Computed values

r²SCAN+rVV10//rev-vdW-DF2 run on the reaction WO(C2H4)Cl3* → WOCl3* + C2H4* on W(110) (remark: this method puts whole depositions too far uphill; a bond is so stretched that an adsorbate may be little more than its pieces) finished: ΔE_r (each adsorbed species calculated separately) = -0.93 eV
transition-state theory on HSE06-D3(BJ)//r²SCAN+rVV10 run on 4H-SiC(0001), with one OH on each top Si atom, RuO4 adsorbed, 0.98 nm² cell, gas at 10 Pa (remark: not checked against measurements; an electron probably moves on adsorption; on the hexagonally stacked one of this polytype's two terraces) finished: log10(equilibrium coverage) of the molecularly adsorbed species at 250 °C, as a fraction of sites and with reactions neglected = -8.1